First-principles data

a mean-field microkinetic model on rev-vdW-DF2 (worse than guessing on published processes) gives thermal ALD of Ru on Ru(0001) from Ru(MeCp)2, then O2, then CH3OH (doses: 10 Pa for 2 s then 100 Pa for 10 s then 100 Pa for 10 s, with 5 s purges) (remark: this model missed its lab check; the model has no sink for the precursor's carbon, so any that stays limits growth; no growth of Ru, with solid RuO2 favoured; that may be false, as this functional puts deposition too far uphill) a net Ru loading per cycle at T = 100 °C of 0.00 atoms/nm².